First-principles data

Compound & Symmetry & Case & Functional & Remark & Surface energy [J/m2] \\
\hline
Co2PtAl3 & P4/mmm & (110) surface, 7.9 Å film & PBEsol & - & 2.2 \\
ScSbO4 & P21/c & (001) face, t_film = 13.2 Å & MACE-MPA-0 (machine-learned potential) & - & 1.3 \\
BaInTaO5 & C2/c & (010) face, t_film = 9.7 Å & PBEsol & - & 1.9 \\
Zr2ZnC & Cmcm & (001) face, t_film = 6.8 Å & PET-OMAD-S (machine-learned potential) & - & 1.7 \\
CeCoSb2 & P4/nmm & (101) face, t_film = 11.8 Å & SevenNet-0 (machine-learned potential) & - & 0.6 \\
NbCoGe & Pnma & (010) face, t_film = 3.7 Å & r2SCAN+rVV10 & - & 2.6 \\
ordered Cd0.6Zn0.4S0.4Te0.6 & R3m & (11-20) face, t_film = 8.5 Å & HSE06 & - & 0.1 \\
NbRh8 & I4/mmm & (110) face, t_film = 11.4 Å & r²SCAN & - & 2.5 \\
FeNi2 & P-62m & (10-10) surface, 11.7 Å film & PET-OMat-S (machine-learned potential) & - & 2.2 \\
CoAg3Al3 & R3m & (11-20) face, t_film = 5.7 Å & EAM (force field) & - & 1.2 \\
Cs2TcBr4I2 & I4/mmm & (101) face, t_film = 12.4 Å & rev-vdW-DF2 & doubtful: it includes the strain energy of another functional's geometry & 0.2 \\
Y6SbTe3S2 & C2/m & (010) surface, 18.5 Å film & HSE06 & doubtful: it includes the strain energy of another functional's geometry & 0.9 \\
Hf5Mn4Fe & P4/mmm & (110) face, t_film = 8.8 Å & PBEsol & - & 2.3 \\
HfTa2Al2 & P4/mbm & (101) surface, 10.8 Å film & HISS & doubtful: it includes the strain energy of another functional's geometry & 2.6 \\
Mg3HfTi2N6 & C2/m & (010) surface, 9.2 Å film & r2SCAN+SOC & doubtful: it includes the strain energy of another functional's geometry & 2.5 \\
V3B2 & P4/mbm & (100) face, t_film = 11.4 Å & PET-OMat-S (machine-learned potential) & - & 3.8 \\
Cd5Se2Te3 & Imm2 & (100) surface, 9.0 Å film & bond-order (force field) & - & 0.6 \\
Ir2Sn3 & C2/c & (100) surface, 9.9 Å film & r²SCAN & - & 1.1 \\
CsAuH3 & I4/mmm & (100) face, t_film = 12.5 Å & PBEsol & - & 0.2 \\
Ga4NP2Sb & P3m1 & (11-20) surface, 7.6 Å film & BLYP & doubtful: it includes the strain energy of another functional's geometry & 0.0 \\
ordered CdSn0.5Ge0.5As2 & I-4 & (100) face, t_film = 12.0 Å & r²SCAN & - & 0.7 \\
Li3Tl2Br5 & C2/m & (010) face, t_film = 4.2 Å & r2SCAN+SOC & doubtful: it includes the strain energy of another functional's geometry & 0.2 \\
Cs2TlSb & Imm2 & (010) surface, 9.4 Å film & WC & - & 0.3 \\
Nb5Mn4Ru & P4/mmm & (110) face, t_film = 4.3 Å & HSE06 & doubtful: it includes the strain energy of another functional's geometry & 1.9 \\